Simulation summary

With r2SCAN+rVV10, we obtain for hexagonal Fr$_2$NaBi in P6$_3$/mmc a m$_e$* of 0.10 m0.

With r2SCAN+rVV10, we obtain for monoclinic K$_2$DyHoSe$_4$ in P2/m a m$_e$* of 0.52 m0.

With r2SCAN meta-GGA, we obtain for orthorhombic PdGeS in Pca2$_1$ a m$_e$* of 0.18 m0.

Calculations on Cs3KI4 in Cmmm with r2SCAN+rVV10 yield a m$_e$* of 0.36 m0.

With r2SCAN+rVV10, we obtain for triclinic C$_{26}$H$_{38}$Cl$_2$N$_2$O$_4$Ru$_2$ in P$\bar{1}$ a m$_e$* of 6.10 m0.

Calculations on monoclinic TlPdAuCl$_6$ in Cm with r2SCAN+rVV10 yield a m$_e$* of 2.30 m0.

Calculations on monoclinic K$_2$MnV$_4$O$_{12}$ in P2$_1$/c with r2SCAN+U yield a m$_e$* of 4.90 m0.

Calculations on tetragonal Ra$_2$AmS$_6$ in P4$_2$/nmc with r2SCAN+rVV10 yield a m$_e$* of 4.70 m0.

Calculations on Ba2Ti5O9 in Pmm2 with r2SCAN+U yield a m$_e$* of 1.00 m0.

Calculations on triclinic C$_4$H$_4$O$_3$N$_2$ in P$\bar{1}$ with r2SCAN+rVV10 yield a m$_e$* of 2.50 m0.

With r2SCAN meta-GGA, we obtain for orthorhombic MnGa$_2$PoO$_8$ in Cmmm a m$_e$* of 0.38 m0.

Calculations on RbMnF4 in P21/c with r2SCAN+U yield a m$_e$* of 8.60 m0.

With r2SCAN+rVV10, we obtain for monoclinic MnInTiTe$_3$ in P2$_1$/m a m$_e$* of 1.30 m0.

Calculations on (VO)3(AsO4)2·2H2O in P-1 with r2SCAN+U yield a m$_e$* of 3.10 m0.

Calculations on Zn2Ti3O8 in P4332 with r2SCAN meta-GGA yield a m$_e$* of 1.00 m0.

Calculations on tetragonal K$_3$PaSe$_8$ in I$\bar{4}$2m with r2SCAN+rVV10 yield a m$_e$* of 9.50 m0.